compound, system, theory, remark, "Cl 2p3/2 BE (vs. E_vac of the adsorbate-free surface, one-point calibration to experiment) [eV]"
clean p(2×2)-reconstructed Si0.5Ge0.5(100) surface with asymmetric dimers, "Cl atom (bonded to Ta, and to Si of the surface) of intact adsorbed TaCl5, coverage 0.82 per nm²", r²SCAN ΔSCF on r²SCAN+rVV10 geometries, "its lab check passed, but had no case like this; one random arrangement of the alloy; partly dissociated, with a bond stretched by over 18%", 204.26